| Crystal | Space group | Case | Theory | Remark | Ionization potential (IP) [eV] | measured |
|---|---|---|---|---|---|---|
| ZnGaInO₄ | R3m | (112̄0) surface plane, slab thickness = 5.0 Å | vdW-DF | doubtful: the cells may differ in a second way, such as a distortion that only some of them made, so their differences needn't come from the stated change | 5.90 | - |
| Bi₂S₃ | - | 2D slab | LAK | - | 6.83 | - |
| SiGe | R-3m | (11-20) surface, 3.9 Å film, hydrogen-capped | DFT (LDA) | - | 5.12 | - |
| monoclinic ZrO2 | P21/c | (001) surface, 8.0 Å film | DFT (PBE) | doubtful: the cells may differ in a second way, such as a distortion that only some of them made, so their differences needn't come from the stated change | 7.11 | - |
| BiTlS₂ | R3̄m | (112̄0) surface plane, slab thickness = 8.2 Å | rSCAN | - | 4.92 | - |
| Zr2Se3S | Cm | sheet, 2 layers | optB86b-vdW | - | 5.77 | - |
| MgCl2 | Pmma | sheet, 1 layer | hybrid DFT (HSE06) | - | 8.53 | - |
| AuRb | Pm3̄m | (1 1 0) surface plane, slab thickness = 8.9 Å | DFT (PBE) | - | 3.74 | - |
| ferroelectric TaLiO₃ | R3c | (112̄0) surface plane, slab thickness = 7.7 Å | DFT (PBE) | - | 7.08 | - |
| α-quartz SiO₂ | - | (0001) surface plane, slab thickness = 11.0 Å | DFT (LDA) | - | 8.64 | SiO2 (amorphous): ionisation energy 9.4 eV |
| theta-Al₂O₃ | C2/m | (1 1 0) surface plane, slab thickness = 5.7 Å | PBE+D3(BJ) | - | 7.11 | - |
| B₃P₂Sb | P3m1 | (112̄0) surface plane, slab thickness = 8.5 Å | HSE06@PBE | - | 5.19 | - |